First-principles data

Ca5Al2As2S5 (P3m1) by r²SCAN → mass per unit volume 2.89 g/cc, ΔE vs. competing phases 45 meV atom⁻¹, cohesive energy per atom 4.61 eV per atom
TlFe2OF5 (Immm) by r2SCAN+U → mass per unit volume 5.61 g/cc, ΔE vs. competing phases 86 meV atom⁻¹